Computed values

HfTiGeSi3 in C2 by GGA-PBE -> density of states N(E) averaged over approximately E_F ± 0.4 eV 0.343 states/eV per atom
nickel disilicide (NiSi2) in Fm-3m by revTPSS -> density of states N(E) averaged over approximately E_F ± 0.4 eV 0.299 states/eV per atom